Simulation summary

compound & space group & theory & result \\
\hline
orthorhombic AuPdMn$_{2}$ & Pmmm & r²SCAN + SOC & Mn orbital moment for magnetization along the b axis 0.004 Bohr magnetons; orbital moment of Mn for c-axis magnetisation 0.004 Bohr magnetons \\
monoclinic MnSeS & C2/m & r²SCAN + SOC & Se orbital magnetic moment (spin quantization axis along [0.38 0 1]) 0.013 Bohr magnetons; Se orbital magnetic moment (spin quantization axis along [−0.71 0 1]) 0.013 Bohr magnetons \\
monoclinic MnCa$_{2}$N$_{2}$ & C2/m & r²SCAN + SOC & Mn orbital magnetic moment (spin quantization axis along [−0.07 0 1]) 0.005 Bohr magnetons \\
rhombohedral Co$_{10}$Fe$_{4}$CrGe$_{5}$ & R$\bar{3}$m & r²SCAN + SOC & orbital moment of Cr for c-axis magnetisation -0.011 Bohr magnetons; orbital magnetic moment of chromium with spins along the a axis -0.007 Bohr magnetons \\
orthorhombic FeSrN$_{3}$ & Cmcm & r²SCAN + SOC & Fe orbital moment for magnetization along the b axis 0.022 Bohr magnetons; orbital magnetic moment of iron with spins along the a axis 0.015 Bohr magnetons \\
Ti2NbIn2 & C2/m & r²SCAN + SOC & Ti orbital magnetic moment (spin quantization axis along [0.72 −0.77 1]) -0.021 Bohr magnetons; Ti orbital magnetic moment (spin quantization axis along [0.21 1 0.24]) -0.018 Bohr magnetons \\
MnV2O6 & P-31m & r²SCAN + SOC & orbital moment of Mn for c-axis magnetisation -0.004 Bohr magnetons; orbital moment μ$_{L}$ of Mn with magnetisation parallel to [1 $\bar{1}$ 0] -0.005 Bohr magnetons \\
TiCoRhGa & F-43m & r²SCAN + SOC & orbital moment of Rh for c-axis magnetisation 0.012 Bohr magnetons \\